ωB97X-D3(BJ) gives the product complex of the gas-phase ligand exchange Rh(Me-amd)(CO)2 + Si2H6 → RhH(CO)2 + CH3NC(CH3)N(CH3)SiH2SiH3 (singlet; Me-amd: N,N'-dimethylacetamidinate) a ΔS with respect to the free reactants at 298 K and 1 bar of -164.3 J/(mol K), a length of the extra rhodium-silicon bond connecting the two reaction partners of 2.44 Å, a Mayer bond order for the additional inter-reactant Rh-Si bond of 0.50, a length of the extra rhodium-hydrogen bond connecting the two reaction partners of 1.73 Å, a Mayer bond order for the additional inter-reactant Rh-H bond of 0.39 and a Σq_Hirshfeld (atoms of reactant 1) of 0.09 e.